## rhombohedral Y2Ru3Pd intermetallic [R-3m]
r2SCAN meta-GGA results
intraband plasma frequency: 3.45 eV
root-mean-square Fermi velocity: 4.20 ×10⁵ m/s
λ × ρ_0: 19.9 ×10⁻¹⁶ Ω m²
ħω_p,min: 1.26 eV
maximum plasma frequency: 4.13 eV
product of resistivity and electron mean free path along the most favourable axis: 14.1 ×10⁻¹⁶ Ω m²

## tetragonal WCo2Ni intermetallic [I4/mmm]
r2SCAN meta-GGA results
5d-projected local density of states at the Fermi level per eV per tungsten atom: 0.34
3d-projected local density of states at the Fermi level per eV per cobalt atom: 0.73
3d-projected local density of states at the Fermi level per eV per nickel atom: 0.70

## triclinic C16H4N2S2F6 [P-1]
r²SCAN+rVV10 results
electron effective mass along a direction 13° from [100]: 9.3 mₑ
electron effective mass at 13° from the normal to the ac plane: 15 mₑ

## trigonal calcium tin tungsten oxide (CaSnWO6) [P-31c]
HSE06 hybrid DFT results
calculated direct band gap: 4.23 eV
calculated band-gap energy (incl. SOC): 4.10 eV
calculated minimum direct band gap with spin-orbit coupling: 4.19 eV